Crystal & Space group & Theory & Result \\
\hline
AgAuGa$_{2}$Se$_{4}$ & I$\bar{4}$ & hybrid DFT (HSE06) & calculated bandgap energy 0.83 eV \\
RbCuBr$_{6}$ & P$\bar{1}$ & r2SCAN+rVV10 shifted to the HSE06 gap & calculated E$_{onset}$ − E$_{g}$ 0.26 eV; E$_{onset}$ (direct absorption, α = 10/μm) 1.00 eV; optical absorption coefficient for vertical transitions at a wavelength of 589 nm 23 per μm; η$_{max}$ of an ideal 0.5 μm thick solar cell (direct transitions only) 19.1 % \\